Calculated properties

Compound; Space group; System; Method; Remark; Result
a-In-Zn-O (cation ratio In:Zn = 1:1); -; "O atom (bonded to 2 In and 1 Zn; 3.93 Å from the defect) at an O vacancy with one H 2.3 Å away (charge -1; as H on metal; the missing O was bonded to 1 In and 3 Zn; the metals nearest to the vacant site are In at 1.5 Å, Zn at 1.7 Å, Zn at 1.9 Å, Zn at 2.4 Å and Zn at 3.4 Å)"; r2SCAN; "not checked against measurements; a learned potential made the glass; it may ionize in a larger cell; metals trap two of the electrons, and in HSE06 such forms are almost never as stable as charge +1; without the cell's charged background, about 0.2 eV higher per unit of positive charge; with the core hole its sign may differ"; "initial-state chemical shift of the O 1s binding energy from its mean in the defect-free film -0.38 eV; initial-state O 1s core-level binding energy shift relative to the same atom in the defect-free structure 0.15 eV"
CH3 adsorbed on Al-terminated RuAl(100) precovered with 5.6 Cl per nm²; -; 1.07 nm² cell; rev-vdW-DF2; "this method missed its lab check on clean surfaces; the search may have missed a lower arrangement of the layer"; "E_ads (negative if bound) -2.13 eV; E_ads − E_ads(clean surface), positive if weaker 0.23 eV"
beta-Ga2O3 (010) (clean surface); -; "C atom (in C4H10Al; bonded to 3 H and C; 2.2 Å above the adsorbate-free surface's top heavy atom) of reacted AlEt3 (split into C4H10Al (on Ga and O) and C2H5 (on Ga)), coverage 0.73 per nm²"; r2SCAN ΔSCF on r2SCAN+rVV10 geometries; "its lab check passed, but had no case like this; the surface is metastable, as it has a lower form; other products may be lower"; C 1s binding energy (referenced to the vacuum level of the adsorbate-free surface, calibrated to one measured line) 290.75 eV
Ta2N; P-31m; Be on Ta's site; r2SCAN; not checked against measurements; Be impurity formation energy, referenced to bulk Be and bulk Ta 2.30 eV
bare Si(100), with buckled dimers (p(2×2)); -; "surface Si atom (bonded to 3 Si, and to N of the adsorbate; 0.3 Å below the adsorbate-free surface's top heavy atom; one of 2 alike) beside intact adsorbed Ta(NtBu)(NEt2)3, coverage 0.42 per nm²"; r2SCAN ΔSCF on r2SCAN+rVV10 geometries; "its lab check passed, but had no case like this; at best metastable, as a reacted form is lower"; "Si 2p3/2 binding energy (referenced to the vacuum level of the adsorbate-free surface, calibrated to one measured line) 104.67 eV; E_B(Si 2p3/2) − E_B(substrate Si 2p3/2) 0.43 eV; ΔBE_initial(Si 2p3/2) vs. substrate peak 0.32 eV; screening component of the substrate-referenced silicon 2p3/2 binding-energy shift 0.11 eV"
a-In-Ga-O (cation ratio In:Ga = 1:5); -; "O atom (bonded to 3 Ga; 3.09 Å from the defect) at an O vacancy (charge +2; the missing O was bonded to 3 Ga; nearest metals Ga at 2.1 Å, Ga at 2.5 Å, Ga at 2.8 Å, Ga at 3.1 Å and Ga at 3.2 Å)"; r2SCAN; "such values missed their lab check; a learned potential made the glass"; "¹⁷O quadrupolar coupling constant C_Q 4.09 MHz; quadrupole asymmetry parameter η 0.47"
phenol adsorbed on bare monoclinic ZrO2(-111); -; coverage 0.75 per nm², intact; ωB97M-V//r2SCAN+rVV10; at best metastable, as a reacted form is lower in r2SCAN+rVV10; adsorption energy E_ads (negative = exothermic) -1.73 eV
clean GaP(001)-(2×4) mixed-dimer reconstruction; -; "reaction Sb(CH3)3(g) → Sb(CH3)2* + CH3* (dissociative adsorption; Sb(CH3)2 goes to the P atom and CH3 to the Ga atom) at the two atoms of one dimer (bare Ga and bare P), 2.36 nm² cell"; r2SCAN+rVV10; -; "TS bond length of the new Sb-P bond 2.74 Å; TS bond length of the new C-Ga bond 2.78 Å; saddle-point distance R(Sb···C) of the bond broken in the reaction 2.41 Å"
an O vacancy near the interface of HfO2 on Ga-terminated GaAs(001); -; 0.1 Å into the GaAs from interface 1, the upper cation-terminated (001) face of GaAs against HfO2, total charge 0, reaction: the O vacancy + H2 → 2 H on its cations; r2SCAN+rVV10; "one path at one site in one model; not checked against measurements"; "formation energy of the initial state from the neutral site and gas-phase H2 0.27 eV; energy at the top of the minimum-energy path relative to the unreacted neutral site and isolated H2 1.71 eV"
bare rutile SnO2(110); -; ordered monolayer of the thiol C7H8S (R-SH → RS* + H*, R = benzyl, H* on a surface anion), 3.11 molecules per nm², 2 per cell; rev-vdW-DF2; "this kind of calculation missed its lab check; sensitive to the slab's thickness; such changes were mostly too negative"; work function shift ΔΦ on coating (vacuum-level step, excluding band bending) -1.33 eV
Al-doped polar orthorhombic ZrO2 (Pca2₁) with Al on 12.5% of cation sites and charge-compensating vacancies on 3.12% of O sites; -; (001) film at -2% biaxial strain, one quasi-random Zr28Al4O62 cell; PBEsol; "not checked against measurements; the polar phase is strongly distorted"; "unit-cell parameter a 5.120 Å; lattice parameter b 4.919 Å; c-axis lattice parameter 5.117 Å"
zinc blende aluminum monophosphide; F-43m; palladium-on-aluminum substitution; DD-RSH-CAM; -; emission bandwidth at room temperature for electron capture by a center of charge 0 0.30 eV
CdTe:Sb (F-43m, N_Sb = 4.5×10²⁰ cm⁻³, 3.12% of Te sites); -; periodic array of neutral dopants, at the undoped r2SCAN+rVV10 lattice, no spin-orbit coupling; TASK on r2SCAN geometries; the same calculation in HSE06 missed its lab check; "calculated band gap change of the undoped host at the same hole concentration in a jellium background 0.016 eV; upward shift of the absorption onset energy (pristine host, same hole density, uniform neutralising background) 0.257 eV; conductivity effective mass of the undoped host with an equal hole concentration in jellium 0.622 m_0; unscreened plasma energy of the undoped host at the same hole concentration with a jellium background 1.00 eV"
wurtzite gallium mononitride; P63mc; manganese-on-gallium substitution, charge +1, spin 3/2, about Cs symmetry, nucleus: Ga with 4 N at 1.93 to 2.00 Å, 3.21 Å from the atom with the most spin, mean of 2 alike; HSE06; the isotropic part lacks core polarization; "smallest-magnitude principal value of the ⁶⁹Ga hyperfine tensor 24.6 MHz; middle principal value of A(⁶⁹Ga) by magnitude 25.0 MHz; gallium-69 hyperfine parameter along the principal axis of strongest coupling 29.3 MHz"
a-In–Ga–Zn–O with cation ratio In:Ga:Zn = 3:2:1; -; "In atom (neighbours O at 2.14, 2.18, 2.20, 2.21, 2.27 and 2.27 Å; nearest metal Ga at 2.99 Å), defect-free, quenched sample 7"; HSE06 ΔSCF on r2SCAN geometries; "not checked against measurements; a learned potential made the glass"; In 3d core-level shift (CLS) from the mean In binding energy in the pristine film -0.25 eV
gaseous Hf(CH3CH(CH3)O)3(N(SiH3)2); -; -; ωB97X-D3(BJ); -; total dipole moment 2.04 D
polar orthorhombic (Pca21) Hf0.75Zr0.25O2 with Ge on 3.12% of the cation sites; -; stress-free, one quasi-random Hf23Zr8GeO64 cell; PBEsol; not checked against measurements; "unit-cell parameter a 5.245 Å; lattice parameter b 5.017 Å; c-axis lattice parameter 5.044 Å"
C; Fd-3m; O on C's site next to Sn on C's site, charge -1, spin 1/2, about C1 symmetry, nucleus: C with 4 C at 1.52 to 1.55 Å, 2.3 Å from the atom with the most spin; PBEsol on HSE06 geometries; -; "¹³C Fermi contact term a 19.0 MHz; b(¹³C) (where A∥ = a + 2b) 2.12 MHz; atomic spin population (Voronoi partitioning) 0.019 electrons"
titanium disilicide; Fddd; freestanding 1.07-nm-thick (001)-oriented thin film, with a the shortest axis and c the longest, 5 atomic layers, with 5.1 Cl atoms/nm² adsorbed in an ordered layer on the top face; r2SCAN; this method missed its lab check on elements' work functions; electron work function W, mean of the top and bottom sides 4.65 eV
burnt lime; Fm-3m; in shear on (110) along [1-10], other stresses relaxed; r2SCAN; -; "minimum eigenvalue of the acoustic tensor at 7% shear strain 66.5 GPa; minimum eigenvalue of the acoustic tensor at 10.5% shear strain 55.2 GPa"
the reaction CH3CH2I* → CH3CHI* + H* on Rh(111) precovered with 6.0 Cl per nm²; -; 1.01 nm² cell; harmonic transition-state theory on rev-vdW-DF2; this method missed its lab check on clean surfaces' barriers; "log10(k_1/s⁻¹), forward step, T = 200 °C 3.4; log10(k_1/s⁻¹), forward step, T = 300 °C 4.9; log10(k_1/s⁻¹), forward step, T = 400 °C 6.0; log10(k_rev/s⁻¹) at 300 °C, per site at unit coverages 7.7"
N substituting for O, with H added, near the a-HfO2/a-InGa3Zn2O8 interface; -; 0.6 Å into the amorphous InGa3Zn2O8 from interface 1; HISS; "one site in one model; a metastable level in HSE06; the passivant doesn't stay bonded at the defect; the same calculation in HSE06 missed its lab check"; trap energy E_T − E_V for the +1/0 transition, with respect to the a-InGa3Zn2O8 valence band 2.08 eV
indium gallium zinc oxide; P2/m; tungsten–oxygen complex (W_In–O_i), with its cations ordered, on the In site with 6 O neighbours at a mean 2.19 Å, net spin 0 μB at charge +3 and 1 μB at charge +2, in a metastable form at charge +3; DD-r2SCAN; one charge is never the lowest (negative U); "(+3/+2) defect level above the top of the valence band 2.18 eV; (+3/+2) defect level below the bottom of the conduction band 1.90 eV"
amorphous In-Ga-Zn oxide (In:Ga:Zn = 2:3:1); -; "O atom (bonded to 1 In and 2 Ga; 3.34 Å from the defect) at an O vacancy (charge +2; the missing O was bonded to 2 Ga and 1 Zn; nearest metals Zn at 2.2 Å, In at 2.5 Å, Ga at 2.7 Å, Ga at 3.0 Å and Zn at 3.2 Å)"; LAK on r2SCAN geometries; "such values missed their lab check; a learned potential made the glass"; ¹⁷O quadrupolar coupling constant C_Q 4.49 MHz
an extra N atom in amorphous Ru72B28; -; mean over cells; r2SCAN on a learned potential's geometries; "a learned potential made the glass; too high, as those sites weren't relaxed in DFT"; median of E_site − E_min over the other sites 1.64 eV
germanium(II) telluride (0001); R3m; polar rhombohedral structure, 18.4 Å slab, relaxed in the 1×1 cell, cut between atomic planes 2.24 Å apart, with Ge outermost on one side and Te on the other; r2SCAN; may depend on the slab's thickness; "work function Φ (on the side cut with Ge outermost) 3.60 eV; work function Φ (on the side cut with Te outermost) 5.03 eV"
clean Ta(110); -; "reaction OH* → O* + H* (ligand's decomposition on a metal; following H2O → OH* + H), 1.23 nm² cell"; RPBE//r2SCAN+rVV10; not checked against measurements; reaction energy -1.50 eV
atomic N adsorbed on α-quartz SiO2(0001) with 9.7 F per nm²; -; coverage 0.70 per nm²; r2SCAN+rVV10; at best metastable, as a reacted form is lower in r2SCAN+rVV10; "adsorption-induced deformation energy of the surface 0.00 eV; interaction energy of the deformed adsorbate and surface -0.09 eV; non-local van der Waals contribution to the adsorption energy -0.06 eV; change in zero-point vibrational energy on adsorption 0.01 eV"
gas-phase dissociative electron attachment e⁻ + Cu(OH)(iPr-amd) → Cu(iPr-amd) + OH⁻; -; iPr-amd: N,N'-diisopropylacetamidinato; r2SCAN-D4//ωB97X-D3(BJ); not checked against measurements; thermochemical onset at 0 K 1.97 eV
Be substituted at the Ta position in non-crystalline Ni50Ta50; -; mean over sites; r2SCAN; "this method missed its lab check; a learned potential made the glass; some hops differ from the host atom's; only 2 sites gave a value; sites were chosen for an easy hop of the host's atom"; ΔE_a vs Ta self-diffusion, vacancy hop (barrier difference − binding) 0.69 eV
bilayer of a-Al2O3 on top of a-InGaZnO4; -; "O atom (bonded to 3 Ga at 1.87 to 1.95 Å; 3.5 Å from the defect's centre; 3.9 Å into the amorphous InGaZnO4 from the interface) at N on O's site with added H (charge 0; 0.7 Å into the amorphous InGaZnO4 from the interface) in a stack"; HSE06; "one small model of the interface; includes a wider rearrangement of the stack"; O IAO charge (ground state) -0.79 e
a-In-Ga-O (cation ratio In:Ga = 3:1); -; "H atom (of a hydroxyl; nearest O at 0.979 and 1.89 Å; its O has Ga at 2.00 Å (which has 6 O), In at 2.14 Å (6 O)) at interstitial H (charge +1; as a hydroxyl; nearest metals Ga at 2.5 Å, In at 2.5 Å, Ga at 2.7 Å, In at 2.7 Å and Ga at 3.0 Å)"; LAK on r2SCAN geometries; "such values missed their lab check, which had only other elements; a learned potential made the glass; includes a lasting rearrangement of the glass"; "²H QCC (C_Q) 0.248 MHz; quadrupole asymmetry parameter η 0.10"